Calculated properties

- Ge₆Hf₄Ru₇ in Im3̄m, cubic, hafnium-site yttrium (YHf), site fraction 1/8: PET-OMat-S (machine-learned potential) substitution energy -0.13 eV
- Sc3Cu3SiGe2 in P31m, Pt substituting for Cu, 1 in 9: vdW-DF-C09 (remark: doubtful: it includes the strain energy of another functional's geometry) substitution energy -1.18 eV
- AsGa₂InSb₂ in Cm, monoclinic, (010) surface, 8.6-Å-thick slab: DFT (LDA) (remark: doubtful: it includes the strain energy of another functional's geometry) surface formation energy 0.60 J/m^2
- lonsdaleite germanium, substitutional gold atom (AuGe), site fraction 1/48: PET-OMat-S (machine-learned potential) substitution energy 0.96 eV
- rock-salt SrS in Fm-3m, (001) surface, 14.9 Å film: hybrid DFT (HSE06) calculated bandgap energy 3.50 eV [lab value: bulk SrS (face-centred cubic, Fm-3m): band gap 4.3 eV]
- ClHOTh in R3̄m, rhombohedral: rVV10 C13 15.98 GPa, C33 48.00 GPa, C44 13.26 GPa, polycrystalline Poisson's ratio ν (Hill average) 0.247
- Ga₃La₂Pt₄Si in C222, orthorhombic: DFT (r2SCAN) unit-cell parameter a 5.958 Å, unit-cell edge length b 6.359 Å, lattice parameter c 10.15 Å
- Al₂Cu₄ScTi in Fddd, orthorhombic, scandium-site zirconium (ZrSc), site fraction 1/4: r²SCAN+D3(BJ)+SOC N(E) within ~0.4 eV of E_F 0.319 states/eV per atom
- AsGa₄N₂P in Pm, monoclinic, neutral vacant phosphorus site (VP), 32-atom host supercell: PBEsol+D3(BJ) N(E) within ~0.4 eV of E_F 0.108 states/eV per atom
- Ba₂PdPt in P2₁/m, monoclinic, (100) surface, 5.7-Å-thick slab: DFT (r2SCAN) average nearest-neighbor distance 2.865 Å, film thickness (nucleus to nucleus) 4.221 Å, shortest interatomic distance d_min 2.756 Å
- cesium chromium triiodide in Pbcn, orthorhombic, iodine-site tellurium (TeI) (site 1 of 2), site fraction 1/24: BLYP (remark: doubtful: it includes the strain energy of another functional's geometry) substitution energy 0.87 eV
- CoCuAl4 in P3m1, neutral Co vacancy, 24-atom cell, from the pure elements: DFT (LDA) (remark: doubtful: it includes the strain energy of another functional's geometry) formation energy 1.35 eV
- Au₂Mg₇Pt₂ in Imm2, orthorhombic: r²SCAN+D3(BJ) N(E) within ~0.4 eV of E_F 0.305 states/eV per atom
- β1-trinickel silicide, nickel-site vanadium, site fraction 1/24: MACE-MPA-0 (machine-learned potential) substitution energy 0.40 eV
- CoHf₁₂Pt₃ in Fm3̄, cubic: DFT (r2SCAN) volume per atom 19.1 Å³ per atom
- CaSnSr₂Te₄ in P2/m, monoclinic, neutral vacant strontium site (VSr) (site 2 of 2), 32-atom host supercell: DD-r²SCANH calculated gap between the highest occupied and lowest unoccupied levels 0.000 eV